{"compound": "ruthenium", "space_group": "P63/mmc, No. 194", "system": "Re_Ru at the (0001) I2 stacking fault", "method": "r2SCAN", "remark": "this method missed its lab check; the reference site may not be converged", "Δγ per 1% of sites (dilute random solution estimate) [mJ/m²]": 0.1}
{"compound": "carbon interstitial impurity at the Σ75 asymmetric boundary in bcc tungsten ((3 -4 0)/(2 -11 10), 52.2° misorientation)", "system": "ML-potential energy ranking 17 of 135 (1 = lowest energy), solute loading 0.66 atoms per nm²", "method": "LAK + Landauer transport", "remark": "the same calculation in r2SCAN missed its lab check on pure metals' clean boundaries", "impurity-induced excess boundary resistance (resistance × area) [fΩ m²]": -0.038, "resistance-area product [fΩ m²]": 1.97, "electron reflection coefficient R (mean), (3 -4 0) side incidence [%]": 58.3, "electron reflection coefficient R (mean), (2 -11 10) side incidence [%]": 58.1, "Landauer G/A [×10¹⁵ S/m²]": 0.2960}
{"compound": "amorphous Si3N4 with 4.3×10¹⁴ cm⁻² NH2 and 4.3×10¹⁴ cm⁻² NH", "system": "trihydrido(trimethylamine)aluminium adsorbed, supercell area of 1.16 nm²", "method": "ωB97M-V//r2SCAN+rVV10", "remark": "not checked against measurements; one patch of a glass that a learned potential made; the slab has a lower form", "E_ads of the molecule (negative = bound) [eV]": -1.16}
{"compound": "amorphous InGaZnO4 of low density (5.53 g/cm³)", "system": "O atom (bonded to 1 In, 1 Ga and 2 Zn at 1.90 to 2.18 Å), defect-free, quenched sample 7", "method": "LAK on r2SCAN geometries", "remark": "such values missed their lab check; a learned potential made the glass; the sign means little, as η is near 1", "¹⁷O NMR quadrupolar coupling parameter C_Q [MHz]": -1.81}
{"compound": "isolated system of one neutral nitrogen atom and one neutral rhodium atom", "system": "lowest-energy state found, zero impact parameter, as a function of c.m. collision energy", "method": "scalar-relativistic Hartree-Fock", "remark": "not checked against measurements", "distance of closest approach at 3 eV [Å]": 1.458, "distance of closest approach at 10 eV [Å]": 1.211, "distance of closest approach at 30 eV [Å]": 1.017, "distance of closest approach at 100 eV [Å]": 0.811, "distance of closest approach at 300 eV [Å]": 0.630, "distance of closest approach at 1000 eV [Å]": 0.4272}
{"compound": "SF6 on the fully Si–H terminated Si(110) surface", "system": "intact molecule, surface coverage 0.80 nm^-2", "method": "rev-vdW-DF2//r2SCAN+rVV10", "remark": "not checked against measurements", "adsorption energy E_ads (negative = exothermic) [eV]": -0.15}
{"compound": "amorphous In-Ga-O with In:Ga = 1:1", "system": "In atom (with a share of the trapped electrons; neighbours O at 2.15, 2.23, 2.31, 2.48, 2.56 and 2.58 Å; nearest metal In at 2.87 Å; 3.04 Å from the defect) at interstitial H (charge -1; as a hydroxyl; nearest metals In at 2.7 Å, In at 2.7 Å, Ga at 2.9 Å, In at 3.0 Å and In at 3.0 Å)", "method": "HSE06 on r2SCAN geometries", "remark": "such values missed their lab check, which had only other elements; a learned potential made the glass; metals trap two of the electrons, and in HSE06 such forms are almost never as stable as charge +1", "¹¹⁵In nuclear quadrupole coupling constant (C_Q) [MHz]": -338, "quadrupolar asymmetry parameter η_Q": 0.33}
{"compound": "amorphous SiO2 with 4.1 OH per nm²", "system": "reaction [C2H3O2]* + Ru(dmpd)2 → dmpd* + [C2H3O2]Ru(dmpd) (Ru(dmpd)2 = bis(2,4-dimethylpentadienyl)ruthenium) at a full inhibitor layer of acetic acid (bound by AcOH + OH* → C2H3O2* + H2O; 3.4 per nm²), 1.45 nm² cell", "method": "r2SCAN+rVV10", "remark": "not checked against measurements; a higher saddle may lie on the way; from a constrained structure, not a true saddle; one patch of a glass that a learned potential made; the slab has a lower form", "apparent barrier (transition state vs. separated reactants) [eV]": 2.76, "activation energy from the adsorbed state [eV]": 3.54}
{"compound": "bare AlN(10-10) surface", "system": "surface Al atom (bonded to 3 N, and to Cl of the adsorbate; 0.1 Å below the adsorbate-free surface's top heavy atom) beside reacted SiCl4 (split into Cl3Si (on Al and N) and Cl (on Al)), adsorbed at a surface density of 1.08 × 10¹⁴ per cm²", "method": "r2SCAN on r2SCAN+rVV10 geometries", "remark": "other products may be lower", "ground-state Bader charge of Al [e]": 2.38, "QTAIM charge of Al in the presence of the core hole, including the hole's charge [e]": 2.65}
{"compound": "aqueous equilibrium [MoOCl(OH)3(H2O)]⁻ ⇌ [MoO2Cl(OH)2]²⁻ + H2O + H⁺", "method": "PBE0-D3(BJ)/SMD//B3LYP-D4 with 12 explicit outer waters", "remark": "the same calculation in ωB97M-V/SMD missed its lab check; the method's mean absolute error on like measurements is 2.2 log units", "pK_a at 25 °C": 8.5}
{"compound": "e + RhOCl2 → O + RhCl2+ + 2e (dissociative ionization, gas phase)", "method": "ωB97M-V//ωB97X-D3(BJ)", "remark": "not checked against measurements; a ground state's spin is unsure", "thermochemical threshold at 0 K [eV]": 13.46}
{"compound": "[Zr(NH3)(OH)4(H2O)](aq)", "system": "singlet with a distorted octahedral ligand arrangement", "method": "ωB97M-V/SMD//B3LYP-D4 with no outer waters", "Zr–NH3 Wiberg bond index": 0.30, "lowest Zr–OH Wiberg bond index": 0.78, "highest WBI among the Zr–OH bonds": 0.81, "Wiberg bond index between zirconium and the aqua ligand": 0.26}